{"formula": "WMoS4", "case": "sheet, -0.75% biaxial strain in its plane", "xc": "TPSS", "ionization energy [eV]": 5.85}
{"formula": "rock-salt SrTe", "sg": "Fm-3m", "case": "+1.6% biaxial strain in the (001) plane", "xc": "DFT-r2SCAN", "hole mass (harmonic mean over directions) [m_e]": 0.392, "energy relative to the unstrained cell [meV/atom]": 4.905, "mean in-plane stress, positive in tension [GPa]": 1.306}
{"formula": "Ho2Rh6Co6P7", "sg": "P-3", "xc": "DFT-PBE", "energy of formation [eV/atom]": -0.84}
{"formula": "NiAs2 (nickel diarsenide)", "sg": "Fm-3m, No. 225", "xc": "MACE-MPA-0 (machine-learned potential)", "remark": "without LO-TO splitting", "top optical phonon [cm-1]": 135}